Task: estimate the DFT-LDA result for the Ruddlesden-Popper phase Sr5Ti4O13 with 2 Ba substituted for Sr in a cell of 2 formula units (lowest arrangement found, stress-free, space group Aea2, the ideal Ruddlesden-Popper cell's axes a ≤ b) (remark: not checked against measurements; functionals disagree on whether it's polar; includes local shifts around the defects).
Answer: mean polar displacement of Ti along a 0.000 Å, mean polar displacement of Ti along b 0.000 Å and mean polar displacement of Ti along c 0.004 Å

Q: What does DFT-LDA give for Ba-doped SrTiO3 perovskite (4 Ba replacing Sr per 8 f.u.) (one quasi-random cell, (111) film at 0% biaxial strain, space group Cc, pseudocubic axes a ≤ b ≤ c) (remark: not checked against measurements; for one orientation of the dopants; omits the quantum motion that keeps real SrTiO3 non-polar; includes local shifts around the defects)?
A: The mean polar displacement of Ti along a is 0.051 Å, the mean polar displacement of Ti along b is 0.048 Å and the mean polar displacement of Ti along c is 0.048 Å.

Q: What does DFT-LDA give for layered perovskite Sr4Ti3O10 (Ruddlesden-Popper) with 1 La and 1 Na in place of Sr for every 2 formula units (lowest-energy arrangement among those sampled, no residual stress, space group P1, a ≤ b on the ideal Ruddlesden-Popper lattice) (remark: not checked against measurements; the Ruddlesden-Popper cell can't hold tilts that may lower it; includes local shifts around the defects)?
A: The mean polar displacement of Ti along a is 0.003 Å, the mean polar displacement of Ti along b is 0.012 Å and the mean polar displacement of Ti along c is 0.027 Å.

Q: What does r²SCAN+rVV10 give for perovskite-type PbTiO3 ((110)-oriented film under +2% biaxial strain, space group P1, pseudocubic setting with a ≤ b) (remark: not checked against measurements)?
A: The mean polar displacement of Ti along a is 0.035 Å, the mean polar displacement of Ti along b is 0.303 Å and the mean polar displacement of Ti along c is 0.151 Å.